Calculated properties

Mg3NiIn3Ge2 (No. 189) | r²SCAN | partial DOS of Ni 3d states at E_F per eV and Ni atom: 0.12 | partial DOS of In 5s states at E_F per eV and In atom: 0.041 | partial DOS of In 5p states at E_F per eV and In atom: 0.13 | partial DOS of Ge 4s states at E_F per eV and Ge atom: 0.018 | partial DOS of Ge 4p states at E_F per eV and Ge atom: 0.36
Sr4Fe3IrO12 (No. 83) | r²SCAN+U shifted to the HSE06 gap | calculated absorption onset energy minus bandgap: 0.43 eV | energy at which direct absorption first reaches 10 per micrometre: 1.76 eV | direct contribution to the absorption coefficient at 589 nm: 29 per μm | ideal solar cell efficiency for a 0.5 μm thick absorber with direct absorption only: 20.4 %
Au5Zn3 (P4/mmm) | r²SCAN | volume: 16.1 Å3/atom
Ta2Se3S6 (No. 2) | r²SCAN+rVV10 | electron effective mass m_e* at 5° from a: 0.68 m_e | effective electron mass at 14° to the [01−1] direction: 2.7 m_e | electron effective mass at 33° from the normal to the ac plane: 4.8 m_e
Mg5In6Al (Immm) | r²SCAN | 11 component of the elastic stiffness tensor in Voigt notation: 73.8 GPa | 12 component of the elastic stiffness tensor in Voigt notation: 33.3 GPa | 13 component of the elastic stiffness tensor in Voigt notation: 36.3 GPa | 22 component of the elastic stiffness tensor in Voigt notation: 77.3 GPa | 23 component of the elastic stiffness tensor in Voigt notation: 32.8 GPa | 33 component of the elastic stiffness tensor in Voigt notation: 76.1 GPa
Ti4Ta4Nb3 (No. 12) | r²SCAN | magnitude of the Ti spin magnetic moment with spin-orbit coupling: 0.39 μ_B | magnitude of the Ta spin magnetic moment with spin-orbit coupling: 0.15 μ_B
C20H20N2NiO10 (P-1) | r²SCAN+rVV10 | E_hull: 135 meV/atom | cohesive energy E_c: 5.09 eV/atom | mass density: 1.78 g/cc
Ba2Hf7O16 (R-3) | r²SCAN | electron effective mass: 1.60 m_e
Rb3Cu2VCl9 (No. 164) | r²SCAN+U+rVV10 | minimum copper–chlorine bond distance d_min: 2.36 angstrom | minimum vanadium–chlorine bond distance d_min: 2.40 angstrom | minimum rubidium–chlorine bond distance d_min: 3.43 angstrom
PbPuO4 (No. 57) | r²SCAN+U | mean Bader basin volume V_Bader of Pb: 20.5 Å3 | mean Bader basin volume V_Bader of Pu: 14.0 Å3 | mean Bader basin volume V_Bader of O: 13.7 Å3
LuPdAs (P-62m) | r²SCAN | mean Bader basin volume V_Bader of Lu: 14.2 Å3 | mean Bader basin volume V_Bader of Pd: 19.6 Å3 | mean Bader basin volume V_Bader of As: 21.3 Å3
C4H9NO2S (No. 2) | r²SCAN+rVV10 | minimum hydrogen–nitrogen bond distance d_min: 1.03 angstrom | minimum carbon–hydrogen bond distance d_min: 1.09 angstrom | minimum carbon–oxygen bond distance d_min: 1.26 angstrom | minimum hydrogen–sulfur bond distance d_min: 1.35 angstrom
ZnRhF6 (No. 148) | HSE06 | calculated smallest valence-to-conduction band separation at the same k-point: 2.24 eV
BaIr2Ga2B (P4/mmm) | r²SCAN | average interband ε₂ between 800 and 2500 nm: 13
K(HF)2(AsF6) (No. 12) | HSE06 | calculated energy gap: 8.30 eV
Ag2ZnGeTe4 (I-42m) | r²SCAN+rVV10 | solar-weighted absorptance of an optically thick sample: 69 % | light transmittance τ_v of a 10 nm layer: 58 % | width of the hyperbolic region: 0.00 eV | average interband ε₂ between 800 and 2500 nm: 5.6